Simulation summary

## VMoS2Se2 (R3m), (0001) in-plane biaxial strain of -2.4%, no out-of-plane cell relaxation
HSE06+D3(BJ) results
total magnetic moment per atom: 0.2 μ_B/atom

## IrCr2PO8 (Cmmm)
DFT-PBEsol results
ΔHf: -1.7 eV per atom

## Nb-Pd compound NbPd2 (Immm), biaxial ε∥ = +1.2%, (001) plane
PET-OMat-S (machine-learned potential) results
atomic volume: 16 Å^3/atom

## Ag-Ni compound Ag8Ni (I4/mmm), biaxial ε∥ = +3%, (001) plane
EAM (force field) results
atomic volume: 17 Å^3/atom

## RuAsSe (P21), biaxial ε∥ = +2%, (001) plane
DFT-PBEsol results
strain energy per atom: 14.30 meV atom⁻¹
average in-plane stress (σxx + σyy)/2 (tensile > 0): 6.468 GPa

## Sn3P2Se6 (P-3)
DFT-r2SCAN results
ΔHf: -0.2 eV per atom

## Mg2SSe (C2/c)
DFT-r2SCAN results
total energy with respect to the Pmmn-ordered phase: 0.269 meV atom⁻¹

## Ir4Rh4Zn4Al3In (P-42m)
DFT-r2SCAN results
ΔHf: -0.6 eV per atom

## Mg3Hg2ZnTe6 (magnesium mercury zinc telluride) (Cm)
MACE-MPA-0 (machine-learned potential) results
softest optical mode frequency at q = 0 (negative if unstable): 23.58 cm⁻¹

## Ni8N (nickel nitride) (Fm-3m), spins antiparallel between neighbouring (001) planes
DFT-PBEsol results
D(E) averaged from about 0.2 eV below to about 0.2 eV above EF: 1.393 states/eV per atom
spin polarisation of the electronic states near the Fermi level: -41.17 %
highest spin moment of any atom: 0.605 μ_B
ΔE relative to the ferromagnetic (FM) start: 0.00 meV per Ni atom

## Co-Pd compound CoPd (Pmma), biaxial ε∥ = -3%, (001) plane
DFT-PBEsol results
longest Co–neighbour distance in the first coordination sphere: 2.764 Å
relative change in the (001) interplanar spacing: 3.082 %

## Mo-Cu compound MoCu (R-3m)
DFT-r2SCAN results
calculated density: 9.552 g/cc
mean nearest-neighbour distance: 2.653 Å
unit cell dimension a: 2.653 Å
lattice parameter c: 13.65 Å
closest interatomic contact involving molybdenum: 2.653 Å